Formula & Symmetry & Case & Method & Remark & O–Ge nearest-neighbour bond length for charge 0 [Å] & Displacement of O from the lattice site in charge state 0 [Å] & O–Ge nearest-neighbour bond length for charge -2 [Å] & Displacement of O from the lattice site in charge state -2 [Å] \\
\hline
GeAsSe & Pnna & O on Se's site & HSE06 & this charge state isn't settled & 1.80 & 0.72 & 1.81 & 0.80 \\